First-principles data

HSE06 gives a silicon dopant on a gallium site next to an arsenic vacancy in zinc-blende gallium arsenide (charge +1, spin 1/2, about Cs symmetry, nucleus: As with 1 Si at 2.39 Å and 3 Ga at 2.48 to 2.49 Å, 2.39 Å from the atom with the most spin, mean of 2 alike) (remark: this charge is never the stable one; the isotropic part lacks core polarization; in a test radical the isotropic part was over 25% off the all-electron value) a principal ⁷⁵As hyperfine value (smallest in size) of 17.6 MHz, a principal ⁷⁵As hyperfine value (middle in size) of 23.1 MHz and a principal ⁷⁵As hyperfine value (largest in size) of 78.5 MHz.